Computed values

formula & case & method & remark & result \\
\hline
monoclinic P21/c ZrO$_{2}$ doped with 6.25% Si on the cation sites & clamped to the polar phase's (001) plane at -1% biaxial strain, in its own lowest orientation, one quasi-random Zr30Si2O64 cell & r2SCAN+rVV10 & the monoclinic phase is strongly distorted & CN_eff(Si) 4.0; average bond length l$_{av}$ of Si 1.661 angstrom; CN_eff(Zr) 6.5; average bond length l$_{av}$ of Zr 2.129 angstrom; CN_eff(O) 3.0; average bond length l$_{av}$ of O 2.073 angstrom \\
antipolar orthorhombic (Pbca) HfO2 with Si on 12.5% of the cation sites, with the dopants filling adjacent cation planes in turn, normal to the polar phase's a axis & stress-free, Hf28Si4O64 cell & r2SCAN+rVV10 & - & CN_eff(Si) 4.5; average bond length l$_{av}$ of Si 1.736 angstrom; CN_eff(Hf) 6.7; average bond length l$_{av}$ of Hf 2.128 angstrom; CN_eff(O) 3.0; average bond length l$_{av}$ of O 2.040 angstrom \\
rutile TiO$_{2}$ supercell (8 formula units) with 1 Si substituting for Ti & (101) film clamped to the lattice of SnO2, space group P1 & r2SCAN+rVV10 & not checked against measurements & CN_eff(Si) 5; maximum displacement d$_{max}$ of Si from its ideal site 0.33 angstrom; maximum displacement d$_{max}$ of O from its ideal site 0.28 angstrom \\
Si-doped polar orthorhombic Hf$_{0.5}$Zr$_{0.5}$O$_{2}$ (Pca2₁) with Si on 3.12% of cation sites & stress-free, one quasi-random Zr16Hf15SiO64 cell & r2SCAN+rVV10 & - & CN_eff(Si) 4.6; average bond length l$_{av}$ of Si 1.757 angstrom; CN_eff(Hf) 6.7; average bond length l$_{av}$ of Hf 2.129 angstrom; CN_eff(Zr) 6.7; average bond length l$_{av}$ of Zr 2.144 angstrom \\
tetragonal (P42/nmc) Hf$_{0.5}$Zr$_{0.5}$O$_{2}$ doped with 12.5 at.% Si (cation basis) & stress-free, one quasi-random Hf14Zr14Si4O64 cell & r2SCAN+rVV10 & the tetragonal cell is distorted, and is tetragonal only on average & CN_eff(Si) 4.2; average bond length l$_{av}$ of Si 1.680 angstrom; CN_eff(Hf) 6.5; average bond length l$_{av}$ of Hf 2.126 angstrom; CN_eff(Zr) 6.2; average bond length l$_{av}$ of Zr 2.127 angstrom \\
Si-substituted Pbca HfO$_{2}$ (antipolar orthorhombic), Si/(all cations) = 12.5% & stress-free, one quasi-random Hf28Si4O64 cell & r2SCAN+rVV10 & - & CN_eff(Si) 4.4; average bond length l$_{av}$ of Si 1.721 angstrom; CN_eff(Hf) 6.7; average bond length l$_{av}$ of Hf 2.126 angstrom; CN_eff(O) 2.9; average bond length l$_{av}$ of O 2.026 angstrom \\
Si-doped polar orthorhombic HfO$_{2}$ (Pca2₁) with Si on 6.25% of cation sites & clamped to the polar phase's (001) plane at +2% biaxial strain, in its own lowest orientation, one quasi-random Hf30Si2O64 cell & r2SCAN+rVV10 & - & CN_eff(Si) 5.3; average bond length l$_{av}$ of Si 1.798 angstrom; CN_eff(Hf) 6.2; average bond length l$_{av}$ of Hf 2.112 angstrom; CN_eff(O) 3.0; average bond length l$_{av}$ of O 2.077 angstrom \\
centrosymmetric orthorhombic (Pbcn) HfO$_{2}$ with Si dopants on 3.12% of the metal sites & stress-free, one quasi-random Hf31SiO64 cell & r2SCAN+rVV10 & - & CN_eff(Si) 5.8; average bond length l$_{av}$ of Si 1.837 angstrom; CN_eff(Hf) 5.8; average bond length l$_{av}$ of Hf 2.079 angstrom; CN_eff(O) 2.9; average bond length l$_{av}$ of O 2.065 angstrom \\
(Si, Ti) co-doped monoclinic HfO$_{2}$ (P21/c) with 3.12% Si and 3.12% Ti on the cation sites & stress-free, one quasi-random Hf30SiTiO64 cell & r2SCAN+rVV10 & - & CN_eff(Si) 4.9; average bond length l$_{av}$ of Si 1.789 angstrom; CN_eff(Hf) 6.6; average bond length l$_{av}$ of Hf 2.119 angstrom; CN_eff(Ti) 5.4; average bond length l$_{av}$ of Ti 1.987 angstrom \\
rutile TiO$_{2}$/SiO$_{2}$ (100) superlattice & 2 and 1 cation planes in turn, stress-free, space group Pnnm & r2SCAN+rVV10 & not checked against measurements & CN_eff(Si) 5.9; maximum displacement d$_{max}$ of Si from its ideal site 0.00 angstrom; maximum displacement d$_{max}$ of O from its ideal site 0.17 angstrom \\
polar orthorhombic Hf$_{0.5}$Zr$_{0.5}$O$_{2}$ with both Si substitution (6.25% of cation sites) and uncompensated O-site vacancies (1.56% of O sites) & stress-free, one quasi-random Hf15Zr15Si2O63 cell & r2SCAN+rVV10 & - & CN_eff(Si) 4.4; average bond length l$_{av}$ of Si 1.747 angstrom; CN_eff(Hf) 6.4; average bond length l$_{av}$ of Hf 2.116 angstrom; CN_eff(Zr) 6.4; average bond length l$_{av}$ of Zr 2.136 angstrom \\